First-principles data

According to rev-vdW-DF2, CH3C(CH2)CH2 adsorbed on Ru(10-15) has a nearest surface Ru distance from adsorbate C of 2.13 Å and a longest carbon-carbon bond length in the adsorbate of 1.50 Å.